Computed values

5-atom molybdenum cluster on the (110) surface of tantalum, unreacted with the surface by RPBE (remark: the same calculation in r2SCAN+rVV10 missed its lab check) -> energy of the heaped or upright form less the flat-lying form 1.13 eV
a 6-atom Ti cluster on monolayer WS2, unreacted with the surface by HSE06+D3(BJ)//r²SCAN+rVV10 (remark: the same calculation in r2SCAN+rVV10 missed its lab check; rests on an intact structure that is metastable against reacting with the surface; the program warned about an electronic state) -> energy of the heaped or upright form less the flat-lying form -0.39 eV
a 3-atom Al cluster on Si(111), with one CH3 on each top Si atom, unreacted with the surface by rev-vdW-DF2 (remark: the same calculation in r2SCAN+rVV10 missed its lab check) -> energy of the heaped or upright form less the flat-lying form -0.01 eV
Re_2/ML-WSe2 (ML = monolayer), unreacted with the surface by DFT (PBEsol) (remark: the same calculation in r2SCAN+rVV10 missed its lab check; rests on an intact structure that is metastable against reacting with the surface) -> energy of the heaped or upright form less the flat-lying form -0.65 eV